Computed values

| Formula | Space group | Case | Functional | Remark | Result |
|---|---|---|---|---|---|
| Al2Mo2O8(AsO4) | C2/c | - | PBE0 | - | E_form -1.99 eV per atom |
| ordered OsSb0.5P3.5 | P1 | (111) slab | r2SCAN+rVV10 | may be polar | surface energy per unit area 1.02 J/m2 |
| V3ReC3 | I-43m | - | DFT (r2SCAN) | - | mass density 8.95 g/cm³; E_compound − E_competing phases 78 meV/atom; E_coh per atom 6.80 eV per atom; N(E_F) 0.53 per eV per atom |
| LiZn3InS5 | P1 | substitutional phosphorus impurity at the sulfur site | r2SCAN, against HSE06's band edges | - | donor ionization energy 2.09 eV; acceptor ionisation energy (E_A − E_V) 1.34 eV; depth of the defect's deepest level from the nearer band edge 1.34 eV |